DFT results

| Crystal | Symmetry | System | expt. | Functional | Remark | Result |
|---|---|---|---|---|---|---|
| hydroxylated m-ZrO₂(1̄11) with 4.5 bridging OH/nm² | - | tetrakis(ethylmethylamido)hafnium adsorbed, lateral cell area: 1.33 nm² | - | transition-state theory on rev-vdW-DF2//r2SCAN+rVV10 | not checked against measurements; includes a rearrangement of the surface | Ea(molecular desorption, 250 °C) in the Arrhenius rate law 1.56 eV; log10 of the molecular desorption rate constant in s⁻¹ at 150 °C 6.2; log10 of the molecular desorption rate constant in s⁻¹ at 250 °C 9.8; log10 of the molecular desorption rate constant in s⁻¹ at 350 °C 12.2 |
| second transition state in the aqueous cleavage of the Zn-O bond of Zn(OH)(H2O)2-OZn(OH)(H2O)2 (a cluster model of an oxide of In, Ga, Zn or Sn, such as IGZO or ITO) by NH3 | - | 3 further explicit waters, etchant at 1 mol/L, a path on which the metal first binds the new group; at this point: Zn-O breaks | - | B3LYP-D4/C-PCM | - | distance between the central Zn and the leaving O 2.622 angstrom; magnitude of the imaginary frequency ν‡ 101 cm^-1 |
| pristine W(110) | - | Mo(CO)6 adsorbed on a full inhibitor layer of butylamine (bound by BuNH2 → C4H10N* + ½ H2; 6.1 per nm²), less one molecule per cell,, lateral cell area: 1.48 nm² | - | transition-state theory on optB88-vdW//r2SCAN+rVV10 | not checked against measurements; it binds more strongly between the inhibitors; rates may be too high at low temperature; with estimated vibrations | log10 of the molecular desorption rate constant in s⁻¹ at 150 °C 10.8; log10 of the molecular desorption rate constant in s⁻¹ at 250 °C 11.9; log10 of the molecular desorption rate constant in s⁻¹ at 350 °C 12.6 |
| gas-phase dissociative ionization e⁻ + Hnacnac → CH3NHC(CH2)CHC(CH3)NCH3 + H⁺ + 2 e⁻ | - | parent molecule: N,N'-dimethyl-2,4-pentanediimine (enamine) | - | B2GP-PLYP-D3(BJ)//ωB97X-D3(BJ) | this method's mean absolute error is over its lab check's limit; spin-contaminated | 0 K thermochemical threshold energy 17.33 eV |
| amorphous InGaZnO₄ surface with OH at an areal density of 6.9 nm⁻² | - | C atom (in C5H8InO3; bonded to O and 2 C; one of 2 alike) of the adsorbed product of the step O-In(acac)2* + H2O → O-In(OH)(acac)* + Hacac (earlier: In(acac)3 binds at O-H and loses acac as Hacac), coverage = 0.86/nm2 | - | PBEsol ΔSCF on r2SCAN+rVV10 geometries | not checked against measurements; one small patch, and a learned potential made the glass; the surface is metastable, as it has a lower form; the product may have lower forms | core-level C 1s binding-energy shift (relative to C bonded to O and 2 C in gaseous In(acac)3) -0.56 eV |
| bond-breaking step that turns adsorbed AlH₂(CH₂CHCH₂) into adsorbed AlH(CH₂CHCH₂) plus hydrogen adatom on Al/Co-terminated CoAl(110) | - | - | - | harmonic transition-state theory on optB88-vdW//rev-vdW-DF2 | the same calculation in rev-vdW-DF2 missed its lab check on barriers | 200 °C forward rate constant, log10(k/s⁻¹) 12.1; 300 °C forward rate constant, log10(k/s⁻¹) 11.9; 400 °C forward rate constant, log10(k/s⁻¹) 11.8; log10 of the reverse rate coefficient in s⁻¹ per surface site at 300 °C, for unit coverages of the reacting species 13.1; log10 of the reaction probability per incident gas molecule at 300 °C 0.0 |
| HCOOH adsorbed on a free monolayer of MoS2, with one top S in 16 missing | - | coverage 0.72 per nm², intact | - | ωB97M-V//r2SCAN+rVV10 | not checked against measurements | energy of adsorption, negative when adsorption is favorable -0.34 eV |
| α-cristobalite SiO₂(101) with a surface Si-H density of 4.9 nm⁻² | - | reaction Ru(tmm)(CO)3 → Ru(tmm)(CO)2* + CO (Ru(tmm)(CO)3 = tricarbonyl(trimethylenemethane)ruthenium), lateral cell area: 1.63 nm² | - | r2SCAN+rVV10 | - | net Bader charge of the reacting O atom at the TS -1.68 e; net Bader charge of the reacting Ru atom at the TS 0.83 e; net Bader charge of the reacting C atom at the TS 1.17 e |
| magnesium oxide (MgO) | - | (B(Mg)–B(Mg)) defect complex, most stable geometry for each charge state | - | HSE06 | not checked against measurements | hydrostatic strain-induced shift in formation energy for charge state q = +2 at ΔV/V = -1.5%, with EF at the valence band maximum 97 meV; hydrostatic strain-induced shift in formation energy for charge state q = +2 at ΔV/V = +1.5%, with EF at the valence band maximum -108 meV; ΔEf at -2% biaxial strain in the (001) plane, lowest-energy defect orientation, q = +2, EF = E_VBM 176 meV; ΔEf at +2% biaxial strain in the (001) plane, lowest-energy defect orientation, q = +2, EF = E_VBM -221 meV; ΔE_form (-1% strain, uniaxial stress ∥ [110], q = +2, EF at VBM, most stable orientation) 34 meV; ΔE_form (+1% strain, uniaxial stress ∥ [110], q = +2, EF at VBM, most stable orientation) -11 meV |
| zinc selenide (ZnSe) | - | In(Zn) defect | ZnSe (F-43m): defect level below the conduction band = 28.9 meV (for In, donor), defect level below the conduction band = 28.2 meV (for In, donor, Zn site) | HSE06 + a hydrogenic model with r2SCAN's band mass | the host's gap may be too narrow; this method missed its lab check | (0/+1) level relative to the valence band maximum 2.40 eV; (0/+1) level's depth below the conduction band minimum 0.02 eV |
| rutile-phase TiO₂ with 1 substitutional Si on the Ti sublattice per 8-formula-unit supercell | - | (110) epi film, biaxial strain 0%, SG C2/m, ideal rutile axes a ≤ b | - | PBEsol on r2SCAN+rVV10 geometries | not checked against measurements; for one orientation of the dopants | average Born effective charge of O along the a axis -2.87 e; average O Born charge Z* parallel to b -2.87 e; avg. O Born effective charge (BEC, cc component) -3.49 e |
| Si | Fd3̄m | shear plane (001), shear direction [110], remaining stresses zero | - | RPBE | not checked against measurements | critical engineering shear strain at the stress peak 26.8 % |
| gas-phase reaction SnCl3(OMe) → SnHCl3 + HCHO | - | - | - | transition-state theory on CCSD(T)//PBE0-D3(BJ) | not checked against measurements | log10 k∞ (s⁻¹) at 200 °C -13.2; log10 k∞ (s⁻¹) at 300 °C -8.5; log10 k∞ (s⁻¹) at 400 °C -5.3 |
| gas-phase dissociation RhCp(thf)⁺ → RhCp⁺ + THF | - | thf: tetrahydrofuran | - | ωB97M-V//ωB97X-D3(BJ) | not checked against measurements | dissociation energy D_0 1.76 eV |
| gas-phase reaction RuCl3 + SiH4 → RuHCl2 + SiH3Cl | - | - | - | r2SCAN-D4//PBE0-D3(BJ) | not checked against measurements | ΔH_rxn at 298 K -46.6 kJ/mol |
| anatase TiO₂:Sc (2 Sc replacing Ti, 1 O vacancy, 8-formula-unit cell) | - | most stable arrangement identified, P1 cell fully relaxed at 0 GPa, ideal anatase axis convention with a ≤ b | - | r2SCAN+rVV10 | this method missed its lab check; the anatase cell is probably only metastable; the anatase cell is partly reconstructed | frequency of the soft mode polarized along a 400 cm^-1; soft phonon frequency for polarization along b 342 cm^-1; frequency of the c-polarised soft phonon 239 cm^-1; soft-mode fraction of the ionic dielectric constant along a 0.17; Δε_soft/ε_ion along b 0.12; soft-mode fraction of the ionic dielectric constant along c 0.11 |
| a free-standing (100) film of 8 cation layers cut from tetragonal (P42/nmc) HfO2 | - | indexed on a 3.6 × 3.6 × 5.2 Å cell, with 3 × (O replaced by 2 F) on each face per 37 Å² cell | - | one-shot HSE06 on r2SCAN+rVV10 orbitals and geometries | not checked against measurements; it may have no barrier to the lower form; only metastable; the k-mesh can miss a band edge | ionization potential (IP) at the face with the higher vacuum level 10.71 eV; ionisation potential referenced to the lower of the two faces' vacuum levels 10.53 eV; depth of the conduction band minimum below the higher of the two surface vacuum levels 4.54 eV; electron affinity of the surface with the lower vacuum level 4.36 eV; calculated VBM–CBM gap (counting any surface states) 6.17 eV |
| gaseous SiH3CH2SiH2Me | - | name: 1,3-disilabutane | - | CCSD(T)//ωB97X-D3(BJ) | - | vertical ionization energy 10.81 eV; adiabatic ionisation energy 9.72 eV |
| wurtzite GaN with Mg on 4.17% of the cation sites and Ge on 4.17% of the cation sites | - | stress-free, one quasi-random Ga44Mg2Ge2N48 cell, single domain | - | LDA | not checked against measurements | elastic constant C11 358 GPa; elastic constant C12 136 GPa; elastic constant C13 100 GPa; elastic constant C33 396 GPa; elastic constant C44 94 GPa |
| [Cu(C₁₀H₁₂N₂O₈)]²⁻ in aqueous solution | - | distorted octahedral, doublet, ligand bound by 2 amine N and 4 carboxyl O; ligand, in any protonation state: ethylenediaminetetraacetate | - | B3LYP-D4/C-PCM with no outer waters | - | zero-point vibrational energy (ZPVE) 621.0 kJ/mol; Cu coordination number 6 |
| clean TiN(100) slab | - | surface Ti atom (bonded to 5 N and H; 0.1 Å below the adsorbate-free surface's top heavy atom) beside intact adsorbed SiHMe3, coverage = 0.86/nm2 | - | r2SCAN ΔSCF on r2SCAN+rVV10 geometries | its lab check passed, but had no case like this; its calibration, in a metal, may not carry over | titanium 2p3/2 electron binding energy below the Fermi level after calibration against a single experimental peak 454.78 eV |
| amorphous In-Ga-Zn-O (In:Ga:Zn = 2:2:1) | - | O atom (bonded to 2 In and 1 Ga; 2.77 Å from the defect) at interstitial H (charge -1; as H on metal; nearest metals Zn at 1.7 Å, Ga at 1.7 Å, Ga at 3.1 Å, Ga at 3.4 Å and Zn at 3.5 Å) | - | HSE06 on r2SCAN geometries | such values missed their lab check; a learned potential made the glass; usually not the lowest form at this charge | ¹⁷O NMR quadrupolar coupling parameter C_Q 5.10 MHz |
| CH₃CH(CH₃)OH on Ru(0001) | - | - | - | detailed balance with unit sticking on r2SCAN+rVV10//rev-vdW-DF2 | the same calculation in rev-vdW-DF2 missed its lab check on binding energies | log10 of the desorption rate constant in s⁻¹ at 200 °C 5.3; log10 of the desorption rate constant in s⁻¹ at 300 °C 7.2; log10 of the desorption rate constant in s⁻¹ at 400 °C 8.5 |
| Al₀.₆₇Sc₀.₃₃N in the flat-layer P6_3/mmc-type hexagonal structure (planarity imposed), 8.33% of cation sites occupied by La | - | in-plane cell vectors of the wurtzite phase's (0001) plane scaled by 0% biaxial strain, one special quasi-random Al₂₈Sc₁₆La₄N₄₈ cell | - | r²SCAN | not checked against measurements | energy relative to the wz film 311.1 meV per formula unit |